Calculated properties

Compound  Symmetry  experiment  Theory  Result
NaAlO4C  P-6  -  DFT-HSE06  calculated VBM–CBM gap 6.4 eV
Cu3Au-type InZr3  -  -  DFT-r2SCAN  calculated VBM–CBM gap 0.0 eV
Pb5Hg7Pt2Rh4  Cm  -  r2SCAN+rVV10  shear modulus G 33 GPa; elastic modulus 88 GPa
monoclinic yttrium oxide  -  Y2O3 (cubic, Ia-3): band gap = 5.6 eV  DFT-HSE06  calculated minimum direct energy gap 5.83 eV
Fe2InO4  P1  -  r2SCAN+U  volume 12 Å³/atom
Cs2CuPaSe4  Fddd  -  r2SCAN+rVV10  total magnetic moment per atom 0.0 μ_B/atom
PbCrS2Cl  Pnma  -  DFT-PBE  calculated minimum direct energy gap 0.57 eV
Pb3TlSrCs3  Cmc21  -  DFT-r2SCAN  theoretical density 5.66 g cm⁻³; energy relative to competing phases 25 meV/atom; cohesive energy 2.21 eV/atom